Q: What does PET-OMAD-S (machine-learned potential) give for Pb<sub>8</sub>Cd<sub>2</sub>Se<sub>3</sub>STe<sub>6</sub> (Pm)?
A: The lowest q = 0 optical phonon frequency ν<sub>opt</sub> (minus sign if imaginary) is 12.44 cm-1.

Task: estimate the r2SCAN meta-GGA result for HgMgRb<sub>2</sub>F<sub>6</sub> (Fm-3m).
Answer: lowest q = 0 optical phonon frequency ν<sub>opt</sub> (minus sign if imaginary) 56.24 cm-1

Q: What does MACE-MPA-0 (machine-learned potential) give for ZrNbLa<sub>4</sub>O<sub>10</sub> (Amm2)?
A: The lowest q = 0 optical phonon frequency ν<sub>opt</sub> (minus sign if imaginary) is -142.2 cm-1.

Q: What does DFT (PBEsol) give for SnSiO<sub>3</sub> (Cmcm)?
A: The lowest q = 0 optical phonon frequency ν<sub>opt</sub> (minus sign if imaginary) is 62.36 cm-1, the strong optical absorption onset E<sub>onset</sub> at 10 μm⁻¹ is 0.225 eV, the reflectivity at 589 nm is 8.622 %, the refractive index at 589 nm is 1.804, the k (589 nm) is 0.184 and the refractive index at 193 nm is 2.163.

Task: estimate the Stillinger-Weber (force field) result for ZnCd<sub>5</sub>S<sub>3</sub>Te<sub>3</sub> (Cm).
Answer: lowest q = 0 optical phonon frequency ν<sub>opt</sub> (minus sign if imaginary) 55.91 cm-1

Task: estimate the r²SCAN+D3(BJ)-ATM result for C6H4F4Br2Bi2 (P-1).
Answer: lowest q = 0 optical phonon frequency ν<sub>opt</sub> (minus sign if imaginary) 24.91 cm-1

Task: estimate the rVV10 result for C<sub>4</sub>HClN<sub>2</sub>S<sub>2</sub> (P2<sub>1</sub>/c) (at 0.5 GPa).
Answer: lowest q = 0 optical phonon frequency ν<sub>opt</sub> (minus sign if imaginary) 32.54 cm-1

Q: What does r2SCAN meta-GGA give for Au<sub>2</sub>Ba<sub>3</sub>P<sub>4</sub> (C2/m)?
A: The lowest q = 0 optical phonon frequency ν<sub>opt</sub> (minus sign if imaginary) is 45.78 cm-1.

Task: estimate the MACE-MPA-0 (machine-learned potential) result for Zn<sub>3</sub>Mg<sub>2</sub>Se<sub>2</sub>O<sub>3</sub> (P1).
Answer: lowest q = 0 optical phonon frequency ν<sub>opt</sub> (minus sign if imaginary) 84.69 cm-1

Q: What does PET-MAD-S 1.6 (machine-learned potential) give for PbNb<sub>3</sub>C (Cmcm)?
A: The lowest q = 0 optical phonon frequency ν<sub>opt</sub> (minus sign if imaginary) is 65.96 cm-1.

Q: What does MACE-MPA-0 (machine-learned potential) give for RuPd<sub>6</sub>Fe (P4/mmm)?
A: The lowest q = 0 optical phonon frequency ν<sub>opt</sub> (minus sign if imaginary) is 99.16 cm-1.

Q: What does PET-OMat-S (machine-learned potential) give for PdScNS (P4/mmm)?
A: The lowest q = 0 optical phonon frequency ν<sub>opt</sub> (minus sign if imaginary) is -103.1 cm-1.

Task: estimate the HSE06 hybrid DFT result for Al<sub>4</sub>Ta<sub>2</sub>Sc (I4/mmm).
Answer: lowest q = 0 optical phonon frequency ν<sub>opt</sub> (minus sign if imaginary) 135.4 cm-1

Q: What does AM05 give for CsLaSeTe (R3m)?
A: The lowest q = 0 optical phonon frequency ν<sub>opt</sub> (minus sign if imaginary) is 51.83 cm-1.

Task: estimate the MACE-MPA-0 (machine-learned potential) result for BiIn (P4/nmm) (+3% biaxial strain in the (100) plane).
Answer: lowest q = 0 optical phonon frequency ν<sub>opt</sub> (minus sign if imaginary) 31.61 cm-1

Task: estimate the MACE-MPA-0 (machine-learned potential) result for Ti<sub>4</sub>C<sub>2</sub>PSe (P-6m2).
Answer: lowest q = 0 optical phonon frequency ν<sub>opt</sub> (minus sign if imaginary) 130.8 cm-1

Q: What does rev-vdW-DF2 give for Au<sub>2</sub>N<sub>2</sub>C<sub>2</sub>SO (Pm)?
A: The lowest q = 0 optical phonon frequency ν<sub>opt</sub> (minus sign if imaginary) is 45.79 cm-1.

Q: What does DFT (PBEsol) give for PbHgSe (P3m1)?
A: The lowest q = 0 optical phonon frequency ν<sub>opt</sub> (minus sign if imaginary) is 59.93 cm-1.

Q: What does DFT (PBEsol) give for Ga<sub>3</sub>InP<sub>3</sub>Sb (P3m1)?
A: The lowest q = 0 optical phonon frequency ν<sub>opt</sub> (minus sign if imaginary) is 41.43 cm-1.

Task: estimate the SevenNet-l3i5 (machine-learned potential) result for SnSc<sub>3</sub>N<sub>2</sub> (P6<sub>3</sub>/mmc).
Answer: lowest q = 0 optical phonon frequency ν<sub>opt</sub> (minus sign if imaginary) 49.42 cm-1

Task: estimate the r2SCAN meta-GGA result for PtU<sub>2</sub>C<sub>2</sub> (I4/mmm) (remark: doubtful).
Answer: lowest q = 0 optical phonon frequency ν<sub>opt</sub> (minus sign if imaginary) 94.59 cm-1

Task: estimate the PET-OMAD-S+D3(BJ) (machine-learned potential) result for ordered InP<sub>0.5</sub>As<sub>0.5</sub> (P-4m2).
Answer: lowest q = 0 optical phonon frequency ν<sub>opt</sub> (minus sign if imaginary) 54.13 cm-1

Task: estimate the rev-vdW-DF2 result for TeAsBr (P3m1).
Answer: lowest q = 0 optical phonon frequency ν<sub>opt</sub> (minus sign if imaginary) 78.10 cm-1

Task: estimate the r2SCAN meta-GGA result for NiCo<sub>4</sub>RhIr<sub>2</sub> (P4/mmm) (remark: doubtful).
Answer: lowest q = 0 optical phonon frequency ν<sub>opt</sub> (minus sign if imaginary) 99.43 cm-1